* GdPt2 (Fd-3m): B3LYP spin moment of Gd 7.08 μB